DFT results

crystal & space group & case & method & remark & change in fault energy per 1% of sites, estimated for a dilute random solid solution [mJ/m²] \\
\hline
platinum & Fm$\bar{3}$m & indium on a platinum site at a coherent twin boundary (CTB) on (111) & r²SCAN & this method missed its lab check & -3.1 \\
copper & Fm$\bar{3}$m & substitutional Mn on the Cu site at the (111) extrinsic stacking fault & r²SCAN & this method missed its lab check & -1.2 \\
ruthenium & P6$_{3}$/mmc & Zn substituting for Ru at the I1 intrinsic stacking fault on (0001) & r²SCAN & this method missed its lab check; the reference site may not be converged & -15.2 \\
aluminum & Fm$\bar{3}$m & substitutional Au on the Al site at the (111) intrinsic stacking fault & r²SCAN (VASP) & this method missed its lab check & 3.0 \\